Q: What does HSE12 give for SnIr7 in No. 225 (+2.4% [110] uniaxial strain)?
A: The near-Fermi-level density of states (DOS, window half-width ≈ 0.2 eV) is 0.452 states/eV per atom.

Task: estimate the TM result for SnScBa2O6 in No. 123 (P4/mmm ordering, 33% unlike pairs) (remark: doubtful: it includes the strain energy of another functional's geometry).
Answer: E − E(Fm-3m ordering) 20.38 meV atom⁻¹

Task: estimate the TASK result for Al7Sb5As2 in No. 160 ((0001)-plane biaxial strain: +2%, cell clamped out of plane).
Answer: m_h* (harmonic average over directions) 0.292 mₑ

Task: estimate the MACE-MPA-0 (machine-learned potential) result for SnNiCo2 in No. 123 (remark: doubtful: it relaxed to a cell whose proportions differ from the given one's by over 8%).
Answer: E_f 0.0 eV per atom